compound & functional & remark & result \\
\hline
gas-phase GeHFCl$_2$ fragmenting into GeFCl$_2$ and atomic hydrogen & B2GP-PLYP-D3(BJ)//ωB97X-D3(BJ) & not checked against measurements & D_0 3.35 eV \\
gas-phase ion-pair formation e⁻ + Hf(NMe2)3(OH) → Hf(NMe2)3⁺ + OH⁻ + e⁻ & B2GP-PLYP-D3(BJ)//ωB97X-D3(BJ) & not checked against measurements & minimum energy thermochemically required for the reaction at 0 K 9.25 eV \\